We ran BEEF-vdW on trigonal Pb2CdSe2Te (space group P3m1) and found that its mh* (harmonic average over directions) is 0.653 m0, its Hill shear modulus is 15.99 GPa, its E_Hill is 42.73 GPa, its elastic stiffness coefficient c11 is 63.03 GPa and its elastic stiffness coefficient c12 is 33.69 GPa.
We ran optPBE-vdW on RbPS2 (space group Cc) (remark: doubtful) and found that its mh* (harmonic average over directions) is 1.722 m0.
When RbLiZnO2 (space group C2/m) is calculated with GGA-PBEsol, the mh* (harmonic average over directions) is 1.357 m0, the Hill shear modulus is 30.69 GPa, the E_Hill is 78.81 GPa, the Poisson's ratio (Hill) is 0.284, the polycrystalline P-wave velocity is 4.663 km s⁻¹ and the vt (polycrystal) is 2.562 km s⁻¹.
We ran GGA-PBEsol on orthorhombic SrPbTi2O6 (space group Pmm2) (remark: doubtful) and found that its mh* (harmonic average over directions) is 0.959 m0.